DFT results

Compound	Symmetry	Theory	States at the Fermi level per eV per atom of its element (Y 4d)	States at the Fermi level per eV per atom of its element (Ir 5d)	States at the Fermi level per eV per atom of its element (Ga 4s)	States at the Fermi level per eV per atom of its element (Ga 4p)
Y4Ir3Ga	Pmm2	DFT (r2SCAN)	0.53	0.35	0.026	0.77